Calculated properties

aluminum nitride, Mg_Al-V_Al, charge -1, spin 3/2, about Cs symmetry, nucleus: N with 3 Al at 1.86 to 1.89 Å, 3.49 Å from the atom with the most spin, mean of 2 alike by HSE → ¹⁴N A-tensor eigenvalue of smallest magnitude -1.58 MHz, ¹⁴N A-tensor eigenvalue of intermediate magnitude -1.61 MHz, ¹⁴N hyperfine A-tensor eigenvalue with the largest absolute value 33.1 MHz, core contribution to A_iso(¹⁴N) -11.5 MHz
c-boron nitride, C_N-S_N, charge +1, spin 1/2, about Cs symmetry, nucleus: N with 4 B at 1.53 to 1.59 Å, 2.57 Å from the atom with the most spin, mean of 2 alike by HSE → ¹⁴N A-tensor eigenvalue of smallest magnitude 1.56 MHz, ¹⁴N A-tensor eigenvalue of intermediate magnitude 1.68 MHz, ¹⁴N hyperfine A-tensor eigenvalue with the largest absolute value 6.58 MHz, core contribution to A_iso(¹⁴N) -1.57 MHz